{"formula": "a-SiO2 surface at a coverage of 4.1 OH/nm²", "case": "band of the antisymmetric C-H stretch of CH3 bonded to O (4 modes per cell) at the reacting site after the step O-H* + Si(nPr)(OMe)3 → O-Si(nPr)(OMe)2* + MeOH, lateral cell size 1.5 nm²", "xc": "r2SCAN+rVV10", "remark": "such values missed their lab check in r2SCAN+rVV10; one small patch, and a learned potential made the glass; the product may have lower forms", "intensity-weighted mean harmonic frequency [1/cm]": 3095, "fundamental frequency in the Morse oscillator model [1/cm]": 2966, "harmonic frequency with H replaced by D [1/cm]": 2297}
{"formula": "(2×1) reconstruction of clean Si(001)", "case": "band of the wag of SiH2 bonded to Si (mixed with the wag of H bonded to two Si; one mode per cell) at the reacting site after the step Si2H6(g) → Si2H5* + H* (at the two atoms of one dimer (bare Si and bare Ge)), lateral cell size 2.4 nm²", "xc": "DFT-PBEsol", "remark": "the product may have lower forms", "wave number (harmonic) [1/cm]": 756}